According to r²SCAN, a beta-C2O4Zn(011) slab (O-terminated, with O and C beneath) has a surface energy of 0.2 J/m2.
According to r²SCAN, the (131) surface of Mn5Ir (Cmmm) (ending in Mn5Ir over Mn5Ir) has a surface energy of 1.8 J/m2.
At the r²SCAN level, a C6NbTa5(10-1) slab (C2/m) (C6NbTa5-terminated, with C6NbTa5 beneath) shows a surface energy of 1.7 J/m2.
At the r2SCAN+U level, the (010) surface of AgFe2Mo3O12 (P-1) (ending in O over O and AgO) shows a surface energy of 0.3 J/m2.
At the r²SCAN level, a Fe2GaRh4Zn(101) slab (P4/mmm) (terminated by a half layer of ZnGa, with 2 Rh beneath) shows a surface energy of 2.6 J/m2.
At the r2SCAN+rVV10 level, a BeCd4Te5(210) slab (I-4) (Te-terminated, with Cd4BeTe3 beneath) shows a surface energy of 0.4 J/m2.
According to r2SCAN+rVV10, a S7Sb2Zr2(010) slab (Imm2) (S-terminated, with Sb and 2 S beneath) has a surface energy of 0.3 J/m2.
At the r²SCAN level, a Ni5Pt3(221) slab (Cmmm) (Ni5Pt3-terminated, with Ni5Pt3 beneath) shows a surface energy of 1.8 J/m2.
At the r²SCAN level, a MgO10P2Ti2(100) slab (P21/c) (terminated by a half layer of Mg, with O beneath) shows a surface energy of 1.1 J/m2.
According to r²SCAN, a CuSmSn(10-10) slab (P63mc) (terminated by a half layer of Sm, with CuSn beneath) has a surface energy of 1.5 J/m2.
According to r²SCAN, the (112) surface of LuTaO4 (I41/a) (ending in O over 2 O) has a surface energy of 1.3 J/m2.
At the r2SCAN+rVV10 level, a Bi2S2Se(101) slab (Immm) (Bi-terminated, with S beneath) shows a surface energy of 0.4 J/m2.